H2PO4⁻-mediated Si–N bond breaking in the SiF3-N(SiH3)2 cluster model of silicon nitride in water, 3 added explicit waters, c(etchant) = 1 mol/L, along the associative path
functional: ωB97M-V/C-PCM//B3LYP-D4
remark: this method missed its lab check
free energy of adduct intermediate IM3 with respect to the isolated reactants at 25 °C: -10.3 kJ/mol
relative Gibbs energy of TS4 (hydrogen transfer, 25 °C, separated reactants taken as zero): 1.4 kJ/mol
Gibbs free energy of the fourth intermediate (adduct) relative to the separated reactants at 25 °C: -18.4 kJ/mol
Gibbs free energy of the fifth intermediate (adduct) relative to the separated reactants at 25 °C: -33.6 kJ/mol
G(TS6, Si-N breaking) − G(separated reactants) at 25 °C: -26.2 kJ/mol
ΔGPC relative to isolated reactants (T = 25 °C): -42.0 kJ/mol

cleavage of the Si–N bond by H3PO4 in water for the Si(CH3)(NH2)2-NHSiH3 cluster model of SiCN, 3 added explicit waters, c(etchant) = 1 mol/L, along the associative path
functional: LC-ωPBE-D3(BJ)/SMD//B3LYP-D4
remark: this method missed its lab check
free energy of adduct intermediate IM3 with respect to the isolated reactants at 25 °C: -27.2 kJ/mol
Gibbs free energy of the fourth transition state (2 H transfers) relative to the separated reactants at 25 °C: -20.1 kJ/mol
Gibbs free energy of the fourth intermediate (adduct) relative to the separated reactants at 25 °C: -48.3 kJ/mol
free energy of TS5 (Si-N bond breaking) at 25 °C with respect to the separated reactants: -29.0 kJ/mol
ΔGPC relative to isolated reactants (T = 25 °C): -90.6 kJ/mol